Calculated properties

## Co1 O4 Sr2 (space group I4/mmm)
DFT (r2SCAN) results
formation energy: -2.29 eV per atom

## P6 Pd5 Pt1 Sr4 (space group Immm)
DFT (r2SCAN) results
formation energy: -1.01 eV per atom

## kyanite-type Al2GeO5 (space group P-1)
DFT (r2SCAN) results
formation energy: -2.76 eV per atom

## CaSb3O7 (space group Pnma)
DFT (r2SCAN) results
formation energy: -1.68 eV per atom

## Li2GeF6 (space group P321)
r2SCAN+rVV10 results
formation energy: -3.00 eV per atom

## Li2 Se3 Sn1 (space group Cc)
DFT (r2SCAN) results
formation energy: -0.96 eV per atom

## O1 Zn2 Zr4 (space group P4/mmm)
DFT (r2SCAN) results
formation energy: -0.99 eV per atom

## Hf3 Sn1 (space group I4/mmm)
DFT (r2SCAN) results
formation energy: -0.27 eV per atom